Calculated properties

Task: estimate the r²SCAN+rVV10 result for adsorbed ZrCl4 on bare Rh(111) (coverage 1.01 per nm², intact).
Answer: q_ads (Bader, net) -0.31 e and Δφ upon adsorption -0.22 eV

Q: What does r²SCAN + Boltzmann transport with a constant mean free path give for α-Rh2As (r2SCAN structure) (remark: not checked against measurements)?
A: The orbital magnetoresistance with the field perpendicular to the current (three-axis average, field × mean free path = 100 T nm) is 0.29 %, the orbital magnetoresistance with the field perpendicular to the current (three-axis average, field × mean free path = 1000 T nm) is 14 %, the longitudinal orbital MR (three-axis average, field × mean free path = 100 T nm) is 0.077 % and the longitudinal orbital MR (three-axis average, field × mean free path = 1000 T nm) is 2.0 %.

Q: What does LAK on r²SCAN geometries give for an O atom (neighbours Zn at 1.96 Å (which has 4 O), Zn at 1.98 Å (5 O), Zn at 2.11 Å (4 O), In at 2.14 Å (5 O); 2.5 Å from the defect) at interstitial H (charge -1; as H on metal; nearest metals Ga at 1.7 Å, In at 1.8 Å, Zn at 2.7 Å, In at 3.2 Å and In at 3.3 Å) in In-Ga-Zn oxide (amorphous, 3:1:1 metal atomic ratio) (remark: such values missed their lab check; a learned potential made the glass; usually not the lowest form at this charge)?
A: The ¹⁷O QCC (C_Q) is -3.17 MHz and the quadrupolar asymmetry is 0.23.

Q: What does scalar-relativistic ωB97M-V give for an isolated pair of neutral N and Br atoms (lowest electronic state found, relative to the separate atoms) (remark: not checked against measurements)?
A: The interaction energy at a separation of 0.4 Å is 991.4 eV, the interaction energy at a separation of 0.45 Å is 713.6 eV, the interaction energy at a separation of 0.5 Å is 526.0 eV, the interaction energy at a separation of 0.6 Å is 305.6 eV, the interaction energy at a separation of 0.7 Å is 187.1 eV and the interaction energy at a separation of 0.8 Å is 113.8 eV.

Q: What does ωB97X-D3(BJ) give for Ir(acac)(CO) + H2 → IrH2(acac)(CO) (oxidative addition, gas phase) (acac: acetylacetonate)?
A: The change in entropy from reactants to products at 298 K and 1 bar is -116.2 J/(mol K) and the zero-point vibrational energy contribution to the heat of reaction is 18.1 kJ/mol.

Task: estimate the LAK on r²SCAN geometries result for an In atom (neighbours O at 2.11, 2.12, 2.17, 2.20 and 2.21 Å; nearest metal Ga at 3.10 Å; 4.76 Å from the defect) at an O vacancy holding one H (charge 0; as H on metal; the missing O was bonded to 1 In, 1 Ga and 1 Zn; nearest metals Zn at 2.0 Å, Ga at 2.2 Å, In at 2.2 Å, Ga at 3.0 Å and Zn at 3.5 Å) in In-Ga-Zn oxide (amorphous, 2:1:1 metal atomic ratio) (remark: a learned potential made the glass; the structure isn't a minimum in HSE06; it may ionize in a larger cell; this form is never the stable one in HSE06).
Answer: local s spin magnetization inside the PAW sphere 0.003 electrons, on-site p spin magnetisation within the PAW radius 0.005 electrons and local d spin magnetization in the PAW sphere 0.006 electrons

Q: What does ωB97M-V//ωB97X-D3(BJ) give for the gas-phase dissociation TaCl5(NMe3)⁻ → TaCl4(NMe3)⁻ + Cl (remark: not checked against measurements)?
A: The energy of dissociation at 0 K is 4.23 eV.

Task: estimate the r²SCAN with semicore states result for an O atom (bonded to 2 In, 1 Ga and 1 Zn at 1.85 to 2.19 Å) in non-crystalline InGaZnO4 (defect-free, quenched sample 2) (remark: such values missed their lab check; a learned potential made the glass).
Answer: ¹⁷O QCC (C_Q) -2.28 MHz

Q: What does DFT-r2SCAN give for an O atom (of a hydroxyl; neighbours Ga at 1.90 Å (which has 4 O), In at 2.28 Å (6 O), In at 2.56 Å (7 O); H at 0.979 Å; 0.98 Å from the defect) at interstitial H (charge +1; as a hydroxyl; nearest metals Ga at 2.4 Å, In at 2.7 Å, Ga at 3.0 Å, Ga at 3.0 Å and In at 3.1 Å) in amorphous indium-gallium oxide (1:1 In:Ga) (remark: not checked against measurements; a learned potential made the glass; without the cell's charged background, about 0.2 eV higher per unit of positive charge; with the core hole its sign may differ)?
A: The initial-state ΔBE(O 1s) vs. the O mean in the defect-free film is 0.67 eV and the change in the atom's initial-state O 1s binding energy on introducing the defect is 0.47 eV.

Q: What does harmonic transition-state theory on r²SCAN+rVV10//rev-vdW-DF2 give for the conversion of H2O* + O* to 2 OH* on the Si-terminated TaSi2(10-12) slab (remark: the same calculation in rev-vdW-DF2 missed its lab check on barriers)?
A: The log10 of the reverse reaction rate per site in s⁻¹ at unit coverages and 300 °C is 7.7.

Q: What does r²SCAN+rVV10 give for the reaction Ge2H6(g) → GeH3* + GeH3* (dissociative adsorption) at the two atoms of one dimer (bare Si and bare Si) on H-covered silicon (001) surface with 2×1 periodicity, apart from the reaction site, containing one subsurface P atom just under the reaction site (2.36 nm² cell)?
A: The zero-point energy correction to the activation energy from the adsorbed state is -0.07 eV, the ZPE correction to the apparent activation barrier, measured from the separated reactants is -0.05 eV, the ΔZPE_ads before reaction is 0.02 eV and the difference in zero-point energy between the product and the separated reactants (product minus reactants) is 0.03 eV.

Q: What does r²SCAN-D4//ωB97X-D3(BJ) give for the gas-phase dissociative electron attachment e⁻ + Si(vinyl)F2 → SiF2 + C2H3⁻ (remark: not checked against measurements)?
A: The thermochemical threshold Eth(0 K) is 1.77 eV.

Task: estimate the DFT-r2SCAN result for an O atom (bonded to 2 In, 1 Ga and 1 Zn; 2.91 Å from the defect) at an O vacancy holding two H (charge +2; as one H on metal and a hydroxyl; the missing O was bonded to 2 In and 1 Zn; nearest metals In at 2.0 Å, In at 2.1 Å, Zn at 2.3 Å, In at 3.2 Å and Zn at 3.3 Å) in In-Ga-Zn oxide (amorphous, 5:1:3 metal atomic ratio) (remark: not checked against measurements; a learned potential made the glass; without the cell's charged background, about 0.2 eV higher per unit of positive charge; with the core hole its sign may differ).
Answer: initial-state ΔBE(O 1s) vs. the O mean in the defect-free film 0.15 eV and change in the atom's initial-state O 1s binding energy on introducing the defect 0.12 eV

Task: estimate the scalar-relativistic CCSD(T) result for an isolated system of one neutral cadmium atom and one neutral platinum atom (lowest electronic state found, head-on collision, by centre-of-mass energy) (remark: not checked against measurements; lacks spin-orbit coupling, which matters here; less sure, as one determinant describes the pair poorly).
Answer: turning-point distance for a collision energy of 1 eV 2.033 angstrom

Q: What does RPBE give for B2 TiRh (remark: not checked against measurements; the lattice has imaginary phonons at 295 K in one or more functionals)?
A: The ballistic conductance per unit area across the (001) plane is 1.34 ×10¹⁵ S/m², the ballistic conductance per unit area across the (110) plane is 1.36 ×10¹⁵ S/m², the ballistic conductance per unit area across the (111) plane is 1.38 ×10¹⁵ S/m² and the orientation-averaged ballistic conductance per unit area is 1.36 ×10¹⁵ S/m².

Q: What does RPBE give for a Ti vacancy defect adjacent to Ru replacing Ti in C54-TiSi2 (in the lowest form on its migration path) (remark: a rival form or path lies close; not checked against measurements)?
A: The relaxation volume is -10.0 Å³.

Task: estimate the r²SCAN+rVV10 result for antipolar orthorhombic (Pbca) ZrO2 with Ge on 12.5% of the cation sites, with the dopants filling adjacent cation planes in turn, normal to the polar phase's c axis (stress-free, Zr28Ge4O64 cell) (remark: not checked against measurements).
Answer: theoretical band-gap energy (counting any defect levels) 3.8 eV

Task: estimate the harmonic transition-state theory on r²SCAN+rVV10//rev-vdW-DF2 result for the reaction NH3* → NH2* + H* on Ru(0001) precovered with 1.3 PhEt per nm² (1.59 nm² cell, PhEt: ethylbenzene) (remark: the same calculation in rev-vdW-DF2 missed its lab check on clean surfaces' barriers).
Answer: log10 k_fwd (s⁻¹) at 200 °C 0.3, log10 k_fwd (s⁻¹) at 300 °C 2.5, log10 k_fwd (s⁻¹) at 400 °C 4.1, log10 of the reverse reaction rate per site in s⁻¹ at unit coverages and 300 °C 0.2 and log10(sr) at 300 °C, with sr the reactive sticking coefficient without blocking by the layer -4.1

Q: What does r²SCAN+rVV10 give for 6.25% Ce-substituted polar orthorhombic ZrO2 (Pca21) with layer-by-layer dopant filling of adjacent cation planes normal to b (stress-free, Zr30Ce2O64 cell)?
A: The cell volume per cation is 34.36 Å³ and the mean polar displacement of the anions from their fluorite sites is 0.281 angstrom.

Task: estimate the a collision-limit estimate on PBE0-D3(BJ) result for the gas-phase reaction Hf(OMe)4(thf) → Hf(OMe)4 + THF (thf: tetrahydrofuran) (remark: not checked against measurements; at the collision or kT/h limit).
Answer: upper-limit estimate of log10(k∞ / s⁻¹) at T = 200 °C 13.0

Q: What does CCSD(T)//ωB97X-D3(BJ) give for the gas-phase dissociative ionization e⁻ + Rh(CO)(CNMe) → Rh(CNMe) + CO⁺ + 2 e⁻ (CNMe: methyl isocyanide) (remark: not checked against measurements)?
A: The thermochemical threshold Eth(0 K) is 15.84 eV.

Q: What does r²SCAN on r²SCAN+rVV10 geometries give for the bare IrO2(110) surface (remark: the thin slab distorts)?
A: The workfunction is 6.1 eV.

Q: What does DFT-PBEsol give for H atoms randomly occupying interstitial sites in cubic RhAl in Pm-3m, No. 221 (6.1 per 100 lattice sites)?
A: The Fermi-level DOS per atom is 0.37 states/(eV atom).

Q: What does r²SCAN+rVV10 give for monoclinic (P21/c) Hf0.5Zr0.5O2 with Ti on 12.5% of the cation sites (clamped to the polar phase's (001) plane at +2% biaxial strain, in its own lowest orientation, one quasi-random Hf14Zr14Ti4O64 cell) (remark: not checked against measurements)?
A: The shortest pseudocubic lattice parameter is 5.094 angstrom, the intermediate axis length of the pseudocubic unit cell is 5.096 angstrom and the longest pseudocubic axis is 5.340 angstrom.

Q: What does a collision-limit estimate on ωB97M-V//PBE0-D3(BJ) give for the gas-phase reaction Si(NMe2)3(iPr-amd) → Si(NMe2)3 + iPr-amd (iPr-amd: N,N'-diisopropylacetamidinato) (remark: not checked against measurements)?
A: The upper-limit estimate of log10(k∞ / s⁻¹) at T = 200 °C is -23.3, the upper-limit estimate of log10(k∞ / s⁻¹) at T = 300 °C is -15.3 and the upper-limit estimate of log10(k∞ / s⁻¹) at T = 400 °C is -9.7.

Q: What does r²SCAN+rVV10 give for one Ar atom in Si28B6P4O75 model of BPSG with three B and two P for every 14 Si (at one cell's bottleneck, in a ring of 7 Si, 1 B and 8 O atoms, centred 1.64 Å from the nearest atom of the undisturbed glass, closest contact Ar to B 2.52 Å) (remark: not checked against measurements; the glass is a bond-switching model)?
A: The permeation barrier (highest point on the lowest-barrier path through the glass, relative to the free gas) is 1.60 eV, the diffusion barrier (highest point on the lowest-barrier path through the glass, relative to the lowest-energy site) is 1.84 eV and the zero-point energy correction to the permeation barrier is 0.02 eV.

Q: What does optB88-vdW//rev-vdW-DF2 give for CCCHCHCC(ads) → CHCHCC(ads) + C2(ads) on Mo(111) (remark: the same calculation in rev-vdW-DF2 missed its lab check)?
A: The activation barrier relative to the adsorbed reactant is 1.31 eV.

Task: estimate the DFT-r2SCAN result for an interstitial B atom in o-HfO2 in Pca21, No. 29.
Answer: distance between B and its nearest neighbor O in the +3 charge state 1.45 angstrom, distance between B and its nearest neighbor O in the +1 charge state 1.44 angstrom and distance between B and its nearest neighbor O in the -1 charge state 1.49 angstrom

Task: estimate the DFT-HSE06 result for interstitial Fe in β-Si3N4 in P63/m (net spin 3 μB at charge -1 and 2 μB at charge -2, in a metastable form at charge -2) (remark: such values missed their lab check).
Answer: spectral width of the emission at T = 0 K (h⁺ capture, initial q = -2) 0.53 eV

Task: estimate the rev-vdW-DF2 result for the band of the C-H stretch of CH bonded to two C and Hf (5 modes per cell) at the reacting site before the step O-Hf(C5H5)(NMe2)2* → O-HfH(C5H5)(NMe2)* + MeN=CH2 (earlier: HfCp(NMe2)3 binds at O-H and loses NMe2 as HNMe2) on α-cristobalite SiO2(101) with 4.9 single silanols per nm² (1.6 nm² cell).
Answer: mean bond distance of the stretching bonds 1.089 angstrom

Task: estimate the ωB97M-V//ωB97X-D3(BJ) result for gaseous TaEtCl2 (name: dichloro(ethyl)tantalum) (remark: the singlet is spin-contaminated, so the true gap may differ much; a ground state's spin is unsure).
Answer: singlet–triplet splitting ΔEST (singlet minus triplet, no ZPE) -0.01 eV

Q: What does DFT-r2SCAN give for polar orthorhombic (space group No. 29) ZrO2 co-substituted with La (12.5% of cation sites) and Ti (6.25% of cation sites) plus compensating O-site vacancies (3.12% of O sites) (stress-free, one quasi-random Zr26La4Ti2O62 cell, single domain, axis 1 the long one and 3 along the polarization as counted from fluorite) (remark: not checked against measurements; the polar phase is strongly distorted)?
A: The elastic constant C11 is 284 GPa, the elastic constant C22 is 352 GPa, the elastic constant C33 is 336 GPa, the elastic constant C23 is 124 GPa, the elastic constant C13 is 88 GPa and the elastic constant C12 is 128 GPa.